Computed values

Crystal, System, Functional, Remark, EA [eV]
SnNBr, two-dimensional structure, MS2, -, 4.9
BiSbTe3, two-dimensional structure, DFT (r2SCAN), -, 4.2
Hf3S4Se2, "two-dimensional structure, biaxial strain ε_∥ = +1.5%", HSE06@PBE, -, 4.5
HfSSe, "two-dimensional structure, biaxial strain ε_∥ = +0.8%", DFT (LDA), -, 5.4
Bi2InSbSe6, two-dimensional structure, DFT-PBEsol, doubtful, 4.8
MoO3, "sheet, +1.5% biaxial strain in its plane", DFT-PBE, -, 6.7
ScSbSeTe2, "two-dimensional structure, biaxial strain ε_∥ = +2.4%", hybrid DFT (HSE06), doubtful, 5.1
InSb3S6, two-dimensional structure, DFT-PBEsol, doubtful, 4.8